Simulation summary

We ran DFT-PBEsol on a freestanding sheet of zirconium disulphide (+1.2% uniaxial strain in its plane, at right angles to a shortest lattice vector) and found that its ionization potential is 6.36 eV. We ran hybrid DFT (HSE06) on a freestanding sheet of ScSb₃Te₆ (remark: doubtful) and found that its ionization potential is 5.53 eV. We ran SCAN on a freestanding sheet of MoW₂Te₆ and found that its ionization potential is 4.84 eV. We ran DFT-PBEsol on a freestanding sheet of Sn₂SSe₃ (remark: doubtful) and found that its ionization potential is 6.04 eV. We ran DFT-PBE on a freestanding sheet of Sn₂S₃Se (remark: doubtful) and found that its ionization potential is 6.30 eV. When a freestanding sheet of Sn₃HfSe₆S₂ (-0.75% biaxial strain in its plane) is calculated with PBE0@PBE, the ionization potential is 6.88 eV. When a freestanding sheet of gallium monoselenide (-1.5% uniaxial strain in its plane, at right angles to a shortest lattice vector) is calculated with PBE+SOC, the ionization potential is 5.82 eV. We ran hybrid DFT (HSE06) on a freestanding sheet of MoWS₄ (-0.75% uniaxial strain along a shortest lattice vector) and found that its ionization potential is 6.23 eV. When a sheet of GaAsP2 (+0.75% uniaxial strain along a shortest lattice vector) is calculated with DFT-PBEsol (remark: doubtful), the ionization potential is 5.51 eV. When a freestanding sheet of magnesium monoxide is calculated with DFT-PBE, the ionization potential is 4.53 eV. We ran rev-vdW-DF2 on a freestanding sheet of PtSSe (remark: doubtful) and found that its ionization potential is 5.72 eV. When a freestanding sheet of lead monosulfide is calculated with rev-vdW-DF2, the ionization potential is 4.57 eV. When a sheet of Pb2SSe is calculated with DFT-PBE (remark: doubtful), the ionization potential is 4.42 eV. We ran WC on a sheet of Mo2S3Se (remark: doubtful) and found that its ionization potential is 5.90 eV. When a freestanding sheet of hafnium(IV) oxide is calculated with WC, the ionization potential is 8.13 eV. When a freestanding sheet of boron nitride is calculated with HSE06@PBE, the ionization potential is 6.64 eV. We ran DFT (r2SCAN) on a freestanding sheet of Ge₂SSe and found that its ionization potential is 4.47 eV. We ran DFT-PBEsol on a freestanding sheet of indium(II) sulfide (+1.5% uniaxial strain in its plane, at right angles to a shortest lattice vector) and found that its ionization potential is 6.32 eV. We ran DFT-PBE on a freestanding sheet of WSeTe (+0.5% uniaxial strain along a shortest lattice vector) and found that its ionization potential is 4.79 eV. When a freestanding sheet of germanium(II) selenide is calculated with DFT (r2SCAN), the ionization potential is 4.29 eV. When a freestanding sheet of PtSnS₄ (+2% biaxial strain in its plane) is calculated with PW91, the ionization potential is 6.30 eV. When a freestanding sheet of MoWSe₄ is calculated with HSEsol, the ionization potential is 5.67 eV. We ran DFT-PBEsol on a freestanding sheet of In₆TeS₅ (remark: doubtful) and found that its ionization potential is 6.31 eV. When a freestanding sheet of magnesium indium selenide is calculated with HSE06@PBE, the ionization potential is 5.84 eV.